Relaxed structures from a DFT study of Na at the coincidence interface of Cu(111) with Ru(0001)

They can include metastable forms and reference structures, such as a clean host or a free molecule. Learned potentials proposed many of the starting structures, and made any amorphous part.

A slab (Cu90NaRu48), relaxed in r2SCAN with the first 25 atoms held:
139
Lattice="8.8487 2.1895 0 -6.3205 6.5684 0 0 0 34.05" pbc="T T F"
Ru 1.866 1.82 12.896
Ru -0.639 2.51 12.896
Ru 6.286 2.876 12.884
Ru 3.737 3.631 12.874
Ru 1.248 4.398 12.884
Ru -1.245 5.075 12.879
Ru 5.706 5.415 12.874
Ru -3.764 5.81 12.884
Ru 3.176 6.228 12.874
Ru -6.305 6.564 12.896
Ru 0.625 6.947 12.879
Ru -1.93 7.631 12.879
Cu 0.414 1.442 15.114
Cu 5.542 1.466 15.132
Cu 0.399 5.747 15.132
Cu -2.17 5.871 15.132
Cu 3.009 1.429 15.15
Cu 1.751 3.516 15.176
Cu -0.872 3.696 15.15
Cu 6.798 3.752 15.176
Cu -4.779 5.815 15.176
Cu 1.633 7.959 15.15
Cu 4.342 3.646 15.269
Cu -3.458 3.742 15.269
Cu 2.887 5.697 15.269
Ru 3.356 2.174 6.508
Ru 0.828 2.9 6.508
Ru 7.785 3.263 6.508
Ru -1.699 3.627 6.508
Ru 5.254 3.995 6.511
Ru 2.727 4.726 6.51
Ru 0.199 5.454 6.505
Ru -2.33 6.185 6.505
Ru 4.625 6.549 6.51
Ru -4.856 6.917 6.508
Ru 2.099 7.281 6.507
Ru -0.432 8.009 6.505
Ru 1.885 1.807 8.612
Ru -0.643 2.535 8.613
Ru 6.309 2.902 8.607
Ru 3.78 3.632 8.605
Ru 1.255 4.361 8.606
Ru -1.274 5.088 8.6
Ru 5.677 5.453 8.604
Ru -3.803 5.819 8.606
Ru 3.152 6.186 8.604
Ru 0.624 6.916 8.599
Ru -1.909 7.646 8.599
Ru 2.519 8.74 8.612
Ru 3.361 2.171 10.775
Ru 0.833 2.907 10.781
Ru 7.785 3.262 10.781
Ru -1.691 3.63 10.775
Ru 5.255 3.989 10.788
Ru 2.728 4.734 10.787
Ru 0.201 5.462 10.754
Ru -2.319 6.185 10.753
Ru 4.636 6.55 10.787
Ru -4.848 6.915 10.78
Ru 2.1 7.283 10.775
Ru -0.432 8.005 10.753
Cu 1.682 0.728 17.214
Cu 0.393 2.889 17.213
Cu 8.015 2.883 17.213
Cu -0.878 5.095 17.229
Cu 0.419 7.249 17.23
Cu -2.094 7.295 17.229
Cu -2.121 2.917 17.259
Cu 2.962 2.894 17.257
Cu 5.52 2.888 17.269
Cu 1.644 5.047 17.269
Cu -3.395 5.136 17.271
Cu 4.206 5.087 17.314
Cu 2.929 7.26 17.258
Cu 6.748 2.15 19.31
Cu -0.855 2.154 19.3
Cu 1.67 2.168 19.297
Cu 4.213 2.167 19.315
Cu 0.391 4.344 19.308
Cu 2.932 4.348 19.331
Cu 5.474 4.348 19.332
Cu -2.125 4.358 19.318
Cu -5.9 6.542 19.299
Cu -0.855 6.54 19.306
Cu 1.674 6.53 19.314
Cu 4.204 6.549 19.332
Cu -3.377 6.562 19.312
Cu 0.41 1.425 21.367
Cu 2.936 1.432 21.377
Cu 5.465 1.426 21.376
Cu -3.384 3.619 21.389
Cu -0.861 3.614 21.376
Cu 1.666 3.614 21.375
Cu 4.2 3.617 21.382
Cu 6.732 3.614 21.377
Cu -4.644 5.81 21.381
Cu -2.122 5.809 21.386
Cu 0.403 5.803 21.377
Cu 2.935 5.806 21.383
Cu 1.676 7.991 21.373
Cu 1.673 0.693 23.44
Cu -2.123 2.888 23.445
Cu 0.404 2.882 23.434
Cu 2.933 2.886 23.438
Cu 5.462 2.885 23.437
Cu 7.991 2.883 23.431
Cu 1.666 5.072 23.437
Cu 4.195 5.075 23.443
Cu 0.4 7.26 23.439
Cu 2.932 7.263 23.438
Cu -3.385 5.076 23.456
Cu -0.862 5.074 23.451
Cu -2.124 7.262 23.451
Cu -0.864 2.144 25.489
Cu 1.663 2.146 25.487
Cu 4.195 2.143 25.493
Cu 6.726 2.146 25.488
Cu 0.397 4.336 25.493
Cu 2.929 4.336 25.498
Cu 5.46 4.334 25.489
Cu -2.126 4.356 25.536
Cu -5.92 6.529 25.489
Cu -3.373 6.516 25.534
Cu -0.88 6.516 25.53
Cu 1.666 6.528 25.486
Cu 4.197 6.528 25.497
Cu 0.409 1.403 27.544
Cu 2.918 1.439 27.513
Cu 5.469 1.439 27.513
Cu -3.406 3.581 27.516
Cu -0.846 3.582 27.515
Cu 1.658 3.613 27.547
Cu 4.189 3.594 27.548
Cu 6.728 3.616 27.545
Cu -4.681 5.79 27.515
Cu 0.428 5.792 27.512
Cu 2.94 5.795 27.548
Cu 1.652 7.982 27.544
Na -2.125 5.796 29.105

A slab (Cu91NaRu48), relaxed in r2SCAN with the first 25 atoms held:
140
Lattice="8.8487 2.1895 0 -6.3205 6.5684 0 0 0 34.05" pbc="T T F"
Ru 1.866 1.82 12.896
Ru -0.639 2.51 12.896
Ru 6.286 2.876 12.884
Ru 3.737 3.631 12.874
Ru 1.248 4.398 12.884
Ru -1.245 5.075 12.879
Ru 5.706 5.415 12.874
Ru -3.764 5.81 12.884
Ru 3.176 6.228 12.874
Ru -6.305 6.564 12.896
Ru 0.625 6.947 12.879
Ru -1.93 7.631 12.879
Cu 0.414 1.442 15.114
Cu 5.542 1.466 15.132
Cu 0.399 5.747 15.132
Cu -2.17 5.871 15.132
Cu 3.009 1.429 15.15
Cu 1.751 3.516 15.176
Cu -0.872 3.696 15.15
Cu 6.798 3.752 15.176
Cu -4.779 5.815 15.176
Cu 1.633 7.959 15.15
Cu 4.342 3.646 15.269
Cu -3.458 3.742 15.269
Cu 2.887 5.697 15.269
Na 3.159 6.205 3.887
Ru 3.356 2.176 6.503
Ru 0.83 2.902 6.502
Ru 7.786 3.261 6.503
Ru -1.701 3.627 6.503
Ru 5.252 3.998 6.502
Ru 2.724 4.719 6.515
Ru 0.203 5.455 6.496
Ru -2.331 6.184 6.5
Ru 4.633 6.552 6.517
Ru -4.857 6.913 6.498
Ru 2.092 7.287 6.513
Ru -0.43 8.009 6.499
Ru 1.885 1.808 8.61
Ru -0.643 2.535 8.61
Ru 6.309 2.902 8.604
Ru 3.782 3.63 8.61
Ru 1.251 4.359 8.611
Ru -1.275 5.088 8.597
Ru 5.68 5.45 8.61
Ru -3.801 5.823 8.611
Ru 3.151 6.186 8.608
Ru 0.62 6.916 8.603
Ru -1.909 7.646 8.597
Ru 2.52 8.744 8.617
Ru 3.36 2.17 10.774
Ru 0.832 2.905 10.778
Ru 7.783 3.263 10.779
Ru -1.69 3.631 10.774
Ru 5.255 3.989 10.786
Ru 2.728 4.733 10.784
Ru 0.201 5.462 10.751
Ru -2.317 6.185 10.752
Ru 4.636 6.55 10.784
Ru -4.848 6.916 10.778
Ru 2.099 7.284 10.772
Ru -0.434 8.006 10.752
Cu 1.682 0.729 17.213
Cu 0.393 2.89 17.213
Cu 8.015 2.883 17.213
Cu -0.877 5.096 17.229
Cu 0.42 7.249 17.229
Cu -2.094 7.296 17.229
Cu -2.122 2.917 17.258
Cu 2.962 2.894 17.258
Cu 5.521 2.888 17.27
Cu 1.644 5.048 17.27
Cu -3.395 5.136 17.271
Cu 4.206 5.087 17.314
Cu 2.929 7.26 17.258
Cu -0.855 2.155 19.299
Cu 1.67 2.171 19.299
Cu 4.213 2.169 19.315
Cu 6.75 2.15 19.31
Cu 0.392 4.345 19.309
Cu 5.475 4.348 19.333
Cu -2.125 4.358 19.316
Cu 2.933 4.35 19.332
Cu -5.899 6.544 19.299
Cu -0.852 6.543 19.304
Cu 1.676 6.532 19.315
Cu -3.378 6.564 19.31
Cu 4.205 6.55 19.333
Cu 0.409 1.427 21.369
Cu 2.936 1.435 21.375
Cu 5.468 1.427 21.375
Cu -3.383 3.617 21.387
Cu -0.86 3.613 21.375
Cu 1.667 3.617 21.378
Cu 4.201 3.618 21.387
Cu 6.733 3.612 21.379
Cu -4.645 5.812 21.379
Cu -2.12 5.81 21.375
Cu 0.406 5.805 21.375
Cu 2.937 5.807 21.387
Cu 1.679 7.994 21.375
Cu 1.67 0.699 23.44
Cu -2.122 2.884 23.444
Cu 0.404 2.885 23.44
Cu 2.932 2.887 23.444
Cu 5.463 2.885 23.443
Cu 7.992 2.885 23.44
Cu -3.386 5.077 23.443
Cu -0.859 5.075 23.439
Cu 1.668 5.076 23.443
Cu 4.198 5.076 23.448
Cu -2.122 7.267 23.439
Cu 0.407 7.265 23.439
Cu 2.935 7.266 23.444
Cu -0.861 2.148 25.499
Cu 1.666 2.149 25.499
Cu 4.195 2.149 25.499
Cu 6.724 2.148 25.498
Cu -2.125 4.338 25.499
Cu 0.402 4.338 25.498
Cu 2.93 4.338 25.502
Cu 5.46 4.337 25.502
Cu -5.917 6.528 25.499
Cu -3.389 6.529 25.498
Cu -0.861 6.528 25.497
Cu 1.667 6.528 25.499
Cu 4.196 6.528 25.502
Cu 0.403 1.416 27.541
Cu 2.931 1.416 27.541
Cu 5.46 1.416 27.54
Cu -3.389 3.605 27.543
Cu -0.861 3.605 27.541
Cu 1.666 3.605 27.542
Cu 4.195 3.605 27.543
Cu 6.724 3.605 27.542
Cu -4.653 5.795 27.542
Cu -2.125 5.795 27.54
Cu 0.403 5.795 27.54
Cu 2.931 5.795 27.543
Cu 1.667 7.984 27.541

A slab (Cu91NaRu48), relaxed in r2SCAN with the first 25 atoms held:
140
Lattice="8.8487 2.1895 0 -6.3205 6.5684 0 0 0 34.05" pbc="T T F"
Ru 1.866 1.82 12.896
Ru -0.639 2.51 12.896
Ru 6.286 2.876 12.884
Ru 3.737 3.631 12.874
Ru 1.248 4.398 12.884
Ru -1.245 5.075 12.879
Ru 5.706 5.415 12.874
Ru -3.764 5.81 12.884
Ru 3.176 6.228 12.874
Ru -6.305 6.564 12.896
Ru 0.625 6.947 12.879
Ru -1.93 7.631 12.879
Cu 0.414 1.442 15.114
Cu 5.542 1.466 15.132
Cu 0.399 5.747 15.132
Cu -2.17 5.871 15.132
Cu 3.009 1.429 15.15
Cu 1.751 3.516 15.176
Cu -0.872 3.696 15.15
Cu 6.798 3.752 15.176
Cu -4.779 5.815 15.176
Cu 1.633 7.959 15.15
Cu 4.342 3.646 15.269
Cu -3.458 3.742 15.269
Cu 2.887 5.697 15.269
Na 0.396 1.443 3.883
Ru 3.35 2.172 6.498
Ru 0.83 2.909 6.513
Ru 7.775 3.26 6.514
Ru -1.694 3.622 6.498
Ru 5.255 3.993 6.505
Ru 2.725 4.727 6.505
Ru 0.201 5.453 6.499
Ru -2.332 6.184 6.499
Ru 4.626 6.552 6.505
Ru -4.849 6.911 6.513
Ru 2.101 7.287 6.497
Ru -0.433 8.012 6.499
Ru 1.887 1.808 8.618
Ru -0.645 2.536 8.618
Ru 6.305 2.901 8.613
Ru 3.78 3.633 8.602
Ru 1.256 4.364 8.612
Ru -1.275 5.088 8.596
Ru 5.676 5.453 8.602
Ru -3.801 5.817 8.612
Ru 3.152 6.185 8.601
Ru 0.623 6.916 8.595
Ru -1.908 7.646 8.596
Ru 2.518 8.738 8.618
Ru 3.363 2.171 10.772
Ru 0.833 2.907 10.777
Ru 7.784 3.262 10.778
Ru -1.693 3.631 10.772
Ru 5.254 3.991 10.787
Ru 2.729 4.734 10.786
Ru 0.2 5.462 10.751
Ru -2.318 6.186 10.751
Ru 4.635 6.549 10.786
Ru -4.848 6.915 10.777
Ru 2.099 7.281 10.772
Ru -0.432 8.004 10.752
Cu 1.682 0.73 17.213
Cu 0.393 2.89 17.213
Cu 8.016 2.884 17.213
Cu -0.877 5.096 17.229
Cu 0.42 7.249 17.229
Cu -2.093 7.296 17.229
Cu -2.121 2.917 17.258
Cu 2.962 2.895 17.257
Cu 5.521 2.888 17.27
Cu 1.644 5.048 17.27
Cu -3.395 5.136 17.271
Cu 4.207 5.087 17.315
Cu 2.93 7.261 17.258
Cu -0.854 2.155 19.299
Cu 1.671 2.172 19.299
Cu 4.214 2.17 19.315
Cu 6.751 2.151 19.31
Cu 0.393 4.345 19.309
Cu 5.476 4.349 19.333
Cu -2.124 4.359 19.316
Cu 2.934 4.351 19.332
Cu -5.898 6.545 19.299
Cu -0.851 6.543 19.304
Cu 1.677 6.533 19.315
Cu -3.377 6.565 19.31
Cu 4.206 6.551 19.333
Cu 0.41 1.429 21.369
Cu 2.937 1.436 21.375
Cu 5.469 1.429 21.375
Cu -3.382 3.619 21.387
Cu -0.859 3.614 21.375
Cu 1.668 3.618 21.378
Cu 4.202 3.619 21.387
Cu 6.734 3.613 21.379
Cu -4.643 5.814 21.379
Cu -2.119 5.811 21.375
Cu 0.408 5.806 21.375
Cu 2.938 5.808 21.387
Cu 1.681 7.995 21.375
Cu 1.671 0.7 23.44
Cu -2.121 2.886 23.444
Cu 0.406 2.887 23.44
Cu 2.934 2.889 23.444
Cu 5.465 2.887 23.443
Cu 7.994 2.887 23.44
Cu -3.385 5.079 23.443
Cu -0.858 5.076 23.439
Cu 1.67 5.077 23.443
Cu 4.199 5.078 23.448
Cu -2.121 7.268 23.439
Cu 0.408 7.266 23.439
Cu 2.937 7.268 23.444
Cu -0.86 2.15 25.499
Cu 1.668 2.151 25.499
Cu 4.197 2.151 25.499
Cu 6.726 2.15 25.498
Cu -2.124 4.34 25.499
Cu 0.404 4.339 25.498
Cu 2.932 4.34 25.502
Cu 5.461 4.339 25.502
Cu -5.915 6.53 25.499
Cu -3.387 6.531 25.498
Cu -0.86 6.53 25.496
Cu 1.669 6.53 25.499
Cu 4.198 6.53 25.502
Cu 0.404 1.418 27.541
Cu 2.933 1.418 27.54
Cu 5.461 1.418 27.54
Cu -3.387 3.607 27.543
Cu -0.86 3.607 27.541
Cu 1.668 3.607 27.542
Cu 4.197 3.607 27.543
Cu 6.725 3.607 27.542
Cu -4.651 5.797 27.542
Cu -2.123 5.797 27.54
Cu 0.404 5.797 27.54
Cu 2.933 5.797 27.543
Cu 1.669 7.986 27.541

A slab (Cu90NaRu48), relaxed in r2SCAN with the first 25 atoms held:
139
Lattice="8.8487 2.1895 0 -6.3205 6.5684 0 0 0 34.05" pbc="T T F"
Ru 1.866 1.82 12.896
Ru -0.639 2.51 12.896
Ru 6.286 2.876 12.884
Ru 3.737 3.631 12.874
Ru 1.248 4.398 12.884
Ru -1.245 5.075 12.879
Ru 5.706 5.415 12.874
Ru -3.764 5.81 12.884
Ru 3.176 6.228 12.874
Ru -6.305 6.564 12.896
Ru 0.625 6.947 12.879
Ru -1.93 7.631 12.879
Cu 0.414 1.442 15.114
Cu 5.542 1.466 15.132
Cu 0.399 5.747 15.132
Cu -2.17 5.871 15.132
Cu 3.009 1.429 15.15
Cu 1.751 3.516 15.176
Cu -0.872 3.696 15.15
Cu 6.798 3.752 15.176
Cu -4.779 5.815 15.176
Cu 1.633 7.959 15.15
Cu 4.342 3.646 15.269
Cu -3.458 3.742 15.269
Cu 2.887 5.697 15.269
Na -1.285 5.092 3.883
Ru 3.358 2.171 6.502
Ru 0.825 2.903 6.498
Ru 7.784 3.266 6.502
Ru -1.7 3.619 6.512
Ru 5.256 3.996 6.505
Ru 2.725 4.727 6.505
Ru 0.207 5.456 6.509
Ru -2.335 6.191 6.51
Ru 4.629 6.551 6.502
Ru -4.854 6.917 6.502
Ru 2.097 7.278 6.502
Ru -0.434 8.005 6.495
Ru 1.885 1.807 8.61
Ru -0.64 2.532 8.617
Ru 6.309 2.902 8.604
Ru 3.78 3.632 8.602
Ru 1.258 4.359 8.61
Ru -1.275 5.088 8.602
Ru 5.674 5.451 8.61
Ru -3.807 5.818 8.611
Ru 3.151 6.186 8.602
Ru 0.626 6.919 8.603
Ru -1.908 7.65 8.604
Ru 2.519 8.74 8.61
Ru -2.319 6.186 10.75
Ru 3.36 2.172 10.773
Ru 0.833 2.906 10.778
Ru 7.784 3.26 10.779
Ru -1.691 3.629 10.772
Ru 5.254 3.988 10.787
Ru 2.729 4.734 10.786
Ru 0.202 5.462 10.75
Ru 4.635 6.55 10.785
Ru -4.849 6.916 10.778
Ru 2.101 7.283 10.774
Ru -0.432 8.005 10.751
Cu 1.682 0.729 17.215
Cu 0.393 2.89 17.213
Cu 8.015 2.883 17.213
Cu -0.877 5.096 17.229
Cu 0.42 7.25 17.23
Cu -2.094 7.296 17.229
Cu -2.121 2.917 17.259
Cu 2.962 2.894 17.257
Cu 5.521 2.888 17.27
Cu 1.644 5.048 17.269
Cu -3.395 5.136 17.271
Cu 4.207 5.087 17.314
Cu 2.929 7.26 17.258
Cu -0.854 2.154 19.3
Cu 1.67 2.169 19.299
Cu 4.213 2.168 19.315
Cu 6.749 2.15 19.311
Cu 0.392 4.345 19.308
Cu 2.932 4.349 19.331
Cu 5.475 4.349 19.333
Cu -2.124 4.358 19.317
Cu -5.901 6.543 19.3
Cu -0.854 6.542 19.305
Cu 1.674 6.532 19.315
Cu 4.204 6.549 19.332
Cu -3.378 6.562 19.311
Cu 0.41 1.427 21.37
Cu 2.937 1.433 21.375
Cu 5.465 1.429 21.376
Cu -3.382 3.621 21.387
Cu -0.86 3.615 21.376
Cu 1.666 3.616 21.375
Cu 4.201 3.619 21.383
Cu 6.733 3.614 21.379
Cu -4.644 5.81 21.381
Cu -2.121 5.811 21.383
Cu 0.403 5.805 21.375
Cu 2.935 5.807 21.384
Cu 1.677 7.994 21.376
Cu 1.676 0.693 23.438
Cu -2.122 2.891 23.443
Cu 0.406 2.884 23.437
Cu 2.934 2.885 23.436
Cu 5.461 2.887 23.441
Cu 7.992 2.884 23.438
Cu -0.862 5.075 23.45
Cu 1.664 5.073 23.436
Cu 4.197 5.078 23.442
Cu -2.123 7.263 23.449
Cu 0.399 7.261 23.437
Cu 2.933 7.263 23.441
Cu -3.384 5.077 23.454
Cu -0.865 2.148 25.49
Cu 1.667 2.144 25.485
Cu 4.196 2.141 25.497
Cu 6.725 2.144 25.488
Cu 0.394 4.34 25.496
Cu 2.93 4.337 25.486
Cu 5.462 4.34 25.488
Cu -2.125 4.361 25.536
Cu -5.915 6.531 25.489
Cu -3.37 6.516 25.534
Cu -0.881 6.516 25.531
Cu 1.663 6.528 25.485
Cu 4.202 6.532 25.5
Cu 0.406 1.409 27.538
Cu 2.919 1.44 27.508
Cu 5.47 1.438 27.509
Cu -3.404 3.585 27.511
Cu -0.848 3.585 27.511
Cu 1.663 3.612 27.536
Cu 4.191 3.601 27.537
Cu 6.727 3.613 27.538
Cu -4.678 5.795 27.51
Cu 0.426 5.794 27.506
Cu 2.936 5.795 27.537
Cu 1.658 7.985 27.536
